DFT results

ωB97X-D3(BJ) run on gas-phase ligand exchange Ni(CH2CHCH2)Cp + AlI3 → NiCpI + Al(CH2CHCH2)I2 finished: length of the reacting Ni–C bond in the first reactant = 1.94 angstrom, Mayer bond order of the reacting Ni-C bond in the first reactant = 1.96, Hirshfeld charge q_Ni in reactant 1 = 0.10 e, length of the reacting Al–I bond in the second reactant = 2.43 angstrom, Mayer's bond order for the reacting aluminum-iodine bond in the second-listed reactant = 1.29, Hirshfeld charge on Al in the second reactant = 0.35 e
ωB97X-D3(BJ) run on intermediate of the gas-phase ligand exchange NiCp2 + AlCl3 → NiCpCl + AlCpCl2, triplet, with both the old and the new bonds finished: length of the Ni–C bond that is cleaved in the reaction = 2.34 angstrom, MBO(Ni–C) for the bond broken during the reaction = 0.69, length of the Al–Cl bond that is cleaved in the reaction = 2.20 angstrom, MBO(Al–Cl) for the bond broken during the reaction = 0.78, Ni–Cl distance (bond formed in the reaction) = 2.34 angstrom, Mayer bond order of the new Ni–Cl bond made by the reaction = 0.52
ωB97X-D3(BJ) run on gas-phase ligand exchange Ni(CH2CHCH2)Cp + AlH3 → NiH(CH2CHCH2) + AlH2Cp finished: length of the reacting Ni–C bond in the first reactant = 2.08 angstrom, Mayer bond order of the reacting Ni-C bond in the first reactant = 1.74, Hirshfeld charge q_Ni in reactant 1 = 0.10 e, length of the reacting Al–H bond in the second reactant = 1.59 angstrom, Mayer's bond order for the reacting aluminum-hydrogen bond in the second-listed reactant = 0.95, Hirshfeld charge on Al in the second reactant = 0.49 e
ωB97X-D3(BJ) run on reactant complex of the gas-phase ligand exchange Ni(EtCp)2 + AlH3 → NiH(EtCp) + AlH2(EtCp), triplet finished: length of the Ni–C bond that is cleaved in the reaction = 2.19 angstrom, MBO(Ni–C) for the bond broken during the reaction = 1.67, length of the Al–H bond that is cleaved in the reaction = 1.59 angstrom, MBO(Al–H) for the bond broken during the reaction = 0.96, Ni–H distance (bond formed in the reaction) = 4.69 angstrom, Mayer bond order of the new Ni–H bond made by the reaction = 0.00
ωB97X-D3(BJ) run on the product complex of the gas-phase protolysis Ni(CH2CHCH2)2 + HCl → Ni(CH2CHCH2)Cl + CH3CHCH2, singlet finished: length of the Ni–C bond that is cleaved in the reaction = 2.11 angstrom, MBO(Ni–C) for the bond broken during the reaction = 0.90, length of the H–Cl bond that is cleaved in the reaction = 3.56 angstrom, MBO(H–Cl) for the bond broken during the reaction = 0.00, Ni–Cl distance (bond formed in the reaction) = 2.17 angstrom, Mayer bond order of the new Ni–Cl bond made by the reaction = 0.81
ωB97X-D3(BJ) run on entrance-channel complex of the gas-phase Ni(CH2CHCH2)2 + Al(CH3)3 → Ni(CH2CHCH2)(CH3) + Al(CH2CHCH2)(CH3)2 exchange reaction, singlet finished: length of the Ni–C bond that is cleaved in the reaction = 1.99 angstrom, MBO(Ni–C) for the bond broken during the reaction = 1.80, length of the Al–C bond that is cleaved in the reaction = 1.98 angstrom, MBO(Al–C) for the bond broken during the reaction = 1.03, Ni–C distance (bond formed in the reaction) = 2.93 angstrom, Mayer bond order of the new Ni–C bond made by the reaction = 0.04
ωB97X-D3(BJ) run on transition state of the gas-phase protolysis NiCp2 + HCOOH → Ni(HCOO)Cp + CpH, triplet path finished: distance between the Ni and C atoms of the bond being broken = 2.27 angstrom, bond order (Mayer) of the Ni–C bond undergoing cleavage = 0.80, distance between the H and O atoms of the bond being broken = 1.27 angstrom, bond order (Mayer) of the H–O bond undergoing cleavage = 0.41, length of the developing nickel–oxygen bond = 2.01 angstrom, Mayer's bond order for the nascent nickel-oxygen bond = 0.45
ωB97X-D3(BJ) run on the transition state of the gas-phase silylation Ni(CH2CHCH2)Cp + Si2H6 → Ni(SiH3)Cp + SiH3CH2CHCH2, singlet path finished: distance between the Ni and C atoms of the bond being broken = 2.08 angstrom, bond order (Mayer) of the Ni–C bond undergoing cleavage = 0.42, scissile Si–Si bond length = 3.11 angstrom, breaking-bond Si-Si bond order (Mayer) = 0.11, length of the developing nickel–silicon bond = 2.22 angstrom, Mayer's bond order for the nascent nickel-silicon bond = 0.80
ωB97X-D3(BJ) run on transition state of the gas-phase ligand exchange Ni(CH2CHCH2)Cp + AlH3 → NiH(CH2CHCH2) + AlH2Cp, singlet path, step 1 of 2 finished: length of the Ni–C bond that is cleaved in the reaction = 2.14 angstrom, MBO(Ni–C) for the bond broken during the reaction = 1.48, length of the Al–H bond that is cleaved in the reaction = 1.60 angstrom, MBO(Al–H) for the bond broken during the reaction = 0.77, Ni–H distance (bond formed in the reaction) = 2.13 angstrom, Mayer bond order of the new Ni–H bond made by the reaction = 0.17
ωB97X-D3(BJ) run on exit-channel complex of the protolysis Ni(CH2CHCH2)2(g) + CH3OH(g) → Ni(CH2CHCH2)(CH3O)(g) + CH3CHCH2(g), singlet finished: length of the Ni–C bond that is cleaved in the reaction = 2.12 angstrom, MBO(Ni–C) for the bond broken during the reaction = 0.90, length of the H–O bond that is cleaved in the reaction = 2.48 angstrom, MBO(H–O) for the bond broken during the reaction = 0.00, Ni–O distance (bond formed in the reaction) = 1.82 angstrom, Mayer bond order of the new Ni–O bond made by the reaction = 0.73
ωB97X-D3(BJ) run on intermediate of the gas-phase ligand exchange Ni(CH2CHCH2)Cp + Al(CH3)2Cl → NiCpCl + Al(CH2CHCH2)(CH3)2, singlet, with both the old and the new bonds (remark: spin-contaminated) finished: length of the Ni–C bond that is cleaved in the reaction = 2.08 angstrom, MBO(Ni–C) for the bond broken during the reaction = 0.92, length of the Al–Cl bond that is cleaved in the reaction = 2.30 angstrom, MBO(Al–Cl) for the bond broken during the reaction = 0.59, Ni–Cl distance (bond formed in the reaction) = 2.24 angstrom, Mayer bond order of the new Ni–Cl bond made by the reaction = 0.60
ωB97X-D3(BJ) run on gas-phase ligand exchange Ni(CH2CHCH2)Cp + Zn(C2H5)2 → Ni(C2H5)Cp + Zn(CH2CHCH2)(C2H5) finished: length of the reacting Ni–C bond in the first reactant = 1.94 angstrom, Mayer bond order of the reacting Ni-C bond in the first reactant = 1.96, Hirshfeld charge q_Ni in reactant 1 = 0.10 e, length of the reacting Zn–C bond in the second reactant = 1.96 angstrom, Mayer's bond order for the reacting zinc-carbon bond in the second-listed reactant = 0.97, Hirshfeld charge on Zn in the second reactant = 0.48 e